Calculated properties

Xe (P63/mmc), at 6 GPa by PBEsol+D3 -> atomic volume 37 Å^3/atom